First-principles data

We ran harmonic transition-state theory on rev-vdW-DF2 on cyclo[CH(SiH3)CHCHCHCH]* → Cp(ads) + SiH3* on the Co/Si-terminated (100) surface of CoSi (remark: this method missed its lab check on barriers; it probably has a faster way to split) and found that its log10 of the forward rate constant in s⁻¹ (200 °C) is 5.5, its log10 of the forward rate constant in s⁻¹ (300 °C) is 6.8, its log10 of the forward rate constant in s⁻¹ (400 °C) is 7.7, its log10 of the backward rate constant in s⁻¹ (300 °C, per site at unit coverages) is 4.1 and its log10 of the reaction probability per collision from the gas (300 °C) is 0.0.